Simulation summary

| Compound | Symmetry | Case | Theory | Remark | Result |
|---|---|---|---|---|---|
| LiZrNiIn | #216 | Cu_Ni center, 1 in every 8 substituted | HISS | doubtful | total spin magnetic moment of the cell 0.500 Bohr magnetons; largest on-site spin moment 0.066 Bohr magnetons |
| Sr₂Sn | - | (001) thin film, t ≈ 10 Å, outermost Sr atoms replaced with Ba | GGA-PBEsol | - | electron affinity (EA) 2.11 eV |
| BaRhAl6 | P4/mmm | neutral Ba vacancy, 32-atom cell, from the pure elements | HSE06 hybrid DFT | doubtful: it includes the strain energy of another functional's geometry | defect formation enthalpy ΔHf 3.28 eV |
| Cu8Si | I4/mmm | (110) surface, 16.0 Å film | HSE06 hybrid DFT | - | DOS near EF (about ±0.2 eV) 0.249 states/eV per atom |
| NiBi2 | Pa-3 | - | MACE-MPA-0 (machine-learned potential) | - | shear modulus (VRH average) 21.58 GPa; aggregate Young's modulus Y (VRH) 57.96 GPa; elastic stiffness c11 96.20 GPa; elastic stiffness c12 44.02 GPa; elastic stiffness c44 19.01 GPa; ν_VRH 0.343 |
| WZnAl₂ | #139 | Ge_Al center, 1 in every 18 substituted | DFT-LDA | - | DOS near EF (about ±0.4 eV) 0.183 states/eV per atom |
| Ti₂PdIn | #123 | v_Pd× center, 32 atoms per supercell | r2SCAN meta-GGA | - | mean outward NN displacement Δr around the defect 0.013 Å; maximum host-atom displacement 0.035 Å |
| Hf₃Mn₂Ir | #123 | Co_Mn center, 1 in every 8 substituted | GGA-PBEsol | - | substitution energy -0.54 eV |
| Cu₂NiZnTe₄ | #121 | Ag_Cu center, 1 in every 8 substituted | GGA-PBEsol | - | substitution energy 0.18 eV |
| Ra2LuMoO6 | Fm-3m | (110) surface, 5.9 Å film | HISS | - | DOS near EF (about ±0.2 eV) 0.505 states/eV per atom |
| BaAl₂Sn₂ (100) | #129 | 7.6 Å thick film | rev-vdW-DF2 | - | work function Φ 3.80 eV |
| Ba₃ZnO₄ | #167 | Ba_Zn× center, 32-atom supercell, referenced to the pure elements | HSE06 hybrid DFT | doubtful: it includes the strain energy of another functional's geometry | defect formation enthalpy ΔHf 0.21 eV |